First-principles data

[ωB97M-V/SMD//B3LYP-D4 with 12 explicit outer waters] [FeCl3(OH)]- in aqueous media, tetrahedral, sextet: total intrinsic atomic orbital charge on the outer waters = -0.16 e